Computed values

Compound	Case	Method	Remark	Result
substrate-free HfO₂ film 2 cation layers thick, cut parallel to the (101) plane of the tetragonal P42/nmc crystal	Miller indices referred to a 3.6 × 3.6 × 5.2 Å cell, clean surface	HSE06 on r2SCAN+rVV10 geometries	this method missed its lab check; the k-mesh can miss a band edge	ionisation energy (from the bulk band edge, mean of both faces) 8.41 eV
a free-standing (100) film of 8 cation layers cut from anatase (I41/amd) TiO2	2×1 cell, with 7 HF taken up on each face per 72 Å² cell	one-shot HSE06 on r2SCAN+rVV10 orbitals and geometries	this method missed its lab check; some molecules are loosely bound and turn easily; sensitive to the arrangement of H; the k-mesh can miss a band edge	ionisation energy (from the bulk band edge, mean of both faces) 9.16 eV
unsupported 5-cation-layer ZrO₂ (111) slab cleaved from the monoclinic P21/c phase	4 HF adsorbed on each surface per 49 Å² cell	r2SCAN+rVV10	the same calculation in HSE06 missed its lab check; sensitive to the arrangement of H; the k-mesh can miss a band edge	ionisation energy (from the bulk band edge, mean of both faces) 7.86 eV
substrate-free Hf₀.₅Zr₀.₅O₂ film 6 cation layers thick, cut parallel to the (101) plane of the tetragonal P42/nmc crystal	indexed on a 3.6 × 3.6 × 5.2 Å cell, Hf and Zr in alternate planes, bare, doped with 1 Ge for Hf per 45 Å² cell, dopants in the second cation layer	one-shot HSE06 on r2SCAN+rVV10 orbitals and geometries	not checked against measurements; the k-mesh can miss a band edge	ionisation energy (face near the dopants) 7.97 eV; ionisation energy (far face) 7.89 eV; electron affinity (face near the dopants) 2.39 eV; electron affinity (far face) 2.31 eV; calculated band gap (counting any surface states) 5.58 eV
substrate-free Hf₀.₅Zr₀.₅O₂ film 6 cation layers thick, cut parallel to the (001) plane of the tetragonal P42/nmc crystal	Miller indices referred to a 3.6 × 3.6 × 5.2 Å cell, alternating Hf and Zr planes, 2 O adsorbed as peroxide per 26 Å² cell on each surface	HSE06 on r2SCAN+rVV10 geometries	this method missed its lab check; the k-mesh can miss a band edge	ionisation energy (from the bulk band edge, mean of both faces) 10.24 eV
free-standing fluorite-type CeO₂ (Fm-3m) nanosheet with (111) faces and 5 cation layers	5 H₂O adsorbed on each surface per 51 Å² cell	one-shot HSE06 on r2SCAN+rVV10 orbitals and geometries	this method missed its lab check; some molecules are loosely bound and turn easily; sensitive to the arrangement of H; the k-mesh can miss a band edge	ionisation energy (from the bulk band edge, mean of both faces) 6.83 eV
vacuum-separated ZrO₂ (100) slab containing 6 cation planes and constructed from the non-centrosymmetric orthorhombic structure (space group Pca2_1)	polar axis c, 1×2 cell, bare, doped with 1 Si for Zr per 51 Å² cell, dopants in the second cation layer	r2SCAN+rVV10	not checked against measurements; includes the doped film's leaving its phase; the k-mesh can miss a band edge	ionisation energy (face near the dopants) 7.57 eV; ionisation energy (far face) 7.62 eV; electron affinity (face near the dopants) 3.64 eV; electron affinity (far face) 3.69 eV; calculated band gap (counting any surface states) 3.94 eV
a free-standing (-201) film of 6 cation layers cut from β (C2/m) Ga2O3	indexed on a 12.2 × 3.0 × 5.8 Å cell, 2×1 cell, with 4 H2O taken up on each face per 45 Å² cell	one-shot HSE06 on r2SCAN+rVV10 orbitals and geometries	not checked against measurements; some molecules are loosely bound and turn easily; sensitive to the arrangement of H; the k-mesh can miss a band edge	ionisation energy (mean of both faces) 7.98 eV; electron affinity (mean of both faces) 3.49 eV; calculated band gap (counting any surface states) 4.50 eV
10-cation-layer rutile (P42/mnm) SnO₂(001) slab in vacuum	bare surfaces	r2SCAN+rVV10	not checked against measurements; the k-mesh can miss a band edge	ionisation energy (mean of both faces) 6.67 eV; electron affinity (mean of both faces) 5.48 eV; calculated band gap (counting any surface states) 1.19 eV
freestanding (01-12)-oriented α-Al₂O₃ (corundum structure, R-3c) film 8 cation layers thick	indexing cell 4.8 Å × 4.8 Å × 13.0 Å, H₂O uptake of 1 per 24 Å² per side	r2SCAN+rVV10	not checked against measurements; sensitive to the arrangement of H; the k-mesh can miss a band edge	ionisation energy (mean of both faces) 6.56 eV; electron affinity (mean of both faces) 1.31 eV; calculated band gap (counting any surface states) 5.25 eV
vacuum-separated HfO₂ (100) slab containing 6 cation planes and constructed from the non-centrosymmetric orthorhombic structure (space group Pca2_1)	polar axis c, 1×2 cell, bare, doped with 1 Al for Hf and 1 interstitial H per 51 Å² cell, dopants in the middle layers	one-shot HSE06 on r2SCAN+rVV10 orbitals and geometries	not checked against measurements; the doped film is only metastable; the k-mesh can miss a band edge	ionisation energy (face with the higher vacuum level) 8.45 eV; ionisation energy (face with the lower vacuum level) 8.36 eV; electron affinity (face with the higher vacuum level) 2.89 eV; electron affinity (face with the lower vacuum level) 2.80 eV; calculated band gap (counting any surface states) 5.56 eV
unsupported w-ZnO(10-10) film (P6_3mc, 2 cation layers)	bare surfaces	r2SCAN+rVV10	not checked against measurements; the film left that phase as it relaxed, and what it became depends on the search; the k-mesh can miss a band edge	ionisation energy (mean of both faces) 5.89 eV; electron affinity (mean of both faces) 4.23 eV; calculated band gap (counting any surface states) 1.66 eV